PBEsol+D3(BJ) gives trigonal ordered Si₀.₅Ge₀.₅C (No. 156) (under 2 GPa pressure) a calculated smallest direct gap of 3.182 eV.

When MgGeP2 (sphalerite, F-43m) at ambient pressure is measured, the band gap is 2.0 eV. HSE06 gives tetragonal magnesium germanium phosphide (MgGeP₂) (No. 122) (under 3 GPa pressure) a calculated smallest direct gap of 2.003 eV.

r²SCAN+D3(BJ)-ATM gives monoclinic C₅H₆N₄S (No. 4) a calculated smallest direct gap of 1.465 eV.

MN12-SX gives monoclinic Ag1 Ga1 Mg2 Se1 Te3 (No. 8) a calculated smallest direct gap of 2.195 eV.

PBEsol predicts that trigonal Al3 As1 P2 (No. 156) (under 4 GPa pressure) has a calculated smallest direct gap of 2.346 eV.

HSE06 predicts that trigonal lead beryllium zinc selenide PbBeZn₂Se₄ (No. 156) has a calculated smallest direct gap of 1.899 eV and a directionally averaged hole effective mass (harmonic mean) of 0.446 m₀.

r2SCAN gives marcasite iron(II) disulfide (No. 58) (uniaxial [010] strain of +1.2%) a calculated smallest direct gap of 1.643 eV.

PBEsol predicts that monoclinic Ge1 O4 Ti1 (No. 5) (remark: doubtful) has a calculated smallest direct gap of 4.185 eV.

PBE0 predicts that monoclinic niobium tin sulfide Nb₂Sn₃S₁₀ (No. 12) (+3% shear, axes [010] and [100]) has a calculated smallest direct gap of 1.490 eV.

HSE06 predicts that LiAlC4N4 (P-43m) has a calculated smallest direct gap of 7.805 eV, a G_VRH of 3.82 GPa, an isotropic Young's modulus in the Voigt–Reuss–Hill (VRH) scheme of 10.92 GPa, a second-order elastic constant C11 of 28.64 GPa, a second-order elastic constant C12 of 24.55 GPa and a second-order elastic constant C44 of 5.80 GPa.

RS-DDH gives rhombohedral cesium copper fluoride CsCuF₆ (No. 148) a calculated smallest direct gap of 4.874 eV.

optB88-vdW gives Al6N5As (R3) a calculated smallest direct gap of 2.281 eV.